Within PET-OMAD-S (machine-learned potential), Cd4Mg3ZnS2Te6 in Cm (+4.5% shear strain between [010] and [100]) is found to have an energy relative to the unstrained cell of 2.296 meV/atom and a shear stress of 0.522 GPa.
orthorhombic InAlSe3 in Cmc21, no. 36 (+1.5% equibiaxial strain in (010)) was studied in rev-vdW-DF2, where its energy relative to the unstrained cell equals 3.547 meV/atom and its mean in-plane stress, positive in tension equals 1.460 GPa.